DFT results

[r²SCAN] glassy InGaZnO₄, Ga atom (neighbours O at 1.81, 1.84, 1.85 and 1.90 Å; nearest metal Zn at 3.05 Å; 3.14 Å from the defect) at interstitial H (charge 0; as H on metal; nearest metals Zn at 1.7 Å, In at 2.2 Å, Ga at 2.7 Å, Ga at 3.1 Å and Ga at 3.2 Å) (remark: a learned potential made the glass; the structure isn't a minimum in HSE06; this method's Ga and In couplings were 30 to 70% too small in two measured radicals; the isotropic part lacks core polarization; this form is never the stable one in HSE06): Fermi contact term of the ⁶⁹Ga nucleus = -31.9 MHz, principal value of A(⁶⁹Ga) with the smallest magnitude = -30.4 MHz, gallium-69 principal hyperfine parameter A of intermediate magnitude = -32.3 MHz, gallium-69 principal hyperfine parameter A of largest magnitude = -33.0 MHz
[ωB97M(2) with measured sublimation enthalpies and rev-vdW-DF2's formation energy of the solid] the reaction Cu(hfac)(vtms)(g) + 3/2 [Al(N(CH3)2)3]2(g) + 7/2 H2(g) → CuAl2(s) + Al(N(CH3)2)2(hfac)(g) + vtms(g) + 7 HN(CH3)2(g), hfac: hexafluoroacetylacetonate, vtms: vinyltrimethylsilane, SiC5H12 (remark: the same calculation in ωB97M-V missed its lab check): reaction enthalpy at 298 K = 3.37 eV
[r2SCAN+rVV10] freestanding (101)-oriented Hf₀.₅Zr₀.₅O₂ thin film 12 cation layers thick, cut from the ferroelectric orthorhombic Pca2_1 phase, c-axis polarization, plane-by-plane Hf/Zr alternation, 1 extra F⁻ on the + surface and as many F in place of O on the − surface per 37 Å² cell (remark: not checked against measurements): E_surf (mean of both faces, relative to the crystal and free HF and H2O at 0 K) = 1.28 J/m², E_rel w.r.t. bulk monoclinic P21/c, HF(g) and H₂O(g) at 0 K = 283.0 meV per cation, parent bulk phase energy with the monoclinic (P21/c) bulk set to zero = 38.7 meV per cation, E(modified film + released H₂O) − E(bare film + consumed HF), per pair of charges added to the faces = -4.825 eV, vacuum-level shift on going from the negatively to the positively polarised face = -0.30 eV, ionisation energy minus that of the adsorbate-free film (taken from the bulk valence band edge, mean of both sides) = 0.50 eV
[HSE06] Pca2₁ Hf₀.₅Zr₀.₅O₂:N (3.12% anion-site substitution, 1.56% of O sites vacant for charge compensation), unstressed, disorder represented by a single Hf₁₆Zr₁₆O₆₁N₂ quasirandom cell (remark: not checked against measurements): average high-frequency dielectric constant ε_∞ = 4.62
[LAK on r2SCAN geometries] crystalline InGaZnO₄ (R3m) at a substitutional Si doping level of 3.1×10²¹/cm³ (Ga-site fraction 25%), non-SOC calculation, crystal with distinct Ga and Zn layers, ordered array of charge-neutral dopants, undoped lattice constants from r2SCAN (remark: the same calculation in HSE06 missed its lab check): electron conductivity effective mass = 0.684 m_0, unscreened Drude plasma energy = 2.49 eV
[HSE06] an O vacancy holding one H in amorphous In-Ga-Zn oxide (In:Ga:Zn = 3:1:1), mean over sites, Fermi level at the conduction band minimum, against ½O2 and ½H2 (remark: a learned potential made the glass; not checked against measurements; some of its traps are shallow in r2SCAN, and may ionise in a larger cell): formation energy in charge state -1 = 4.75 eV
[r2SCAN + Landauer transport] Co at the Σ9 (114)[1-10] symmetric tilt grain boundary in bcc W, substituting for W, 2.35 solute atoms per nm² (remark: this method missed its lab check on pure metals' clean boundaries; the functionals differ widely on the added resistance; what a magnetic solute adds depends strongly on the functional; the functionals differ on the solute's moment; may not be converged): AR_↑ = 2.81 fΩ m², spin-down resistance-area product = 2.52 fΩ m²
[transition-state theory on HSE06-D3(BJ)//r2SCAN+rVV10] amorphous SiO₂ with 4.1 OH per 100 Å² of surface, reaction O-[C3H9Si]* + MoCp2H2 → O-MoH(C5H5)2* + [C3H9Si]H (MoCp2H2 = bis(cyclopentadienyl)dihydridomolybdenum) at a full inhibitor layer of (dimethylamino)trimethylsilane (bound by SiMe3(NMe2) + H* → SiC3H9* + C2H7N; 2.8 per nm²), 1.45 nm² supercell, gas pressure 10 Pa (remark: not checked against measurements; a spectator ligand has slipped on or left its metal; one patch of a glass that a learned potential made; the slab has a lower form; with estimated vibrations): log10(r_net / s⁻¹) per site at 150 °C, competing reactions neglected = -38.4, log10(r_net / s⁻¹) per site at 250 °C, competing reactions neglected = -31.2, log10(r_net / s⁻¹) per site at 350 °C, competing reactions neglected = -26.2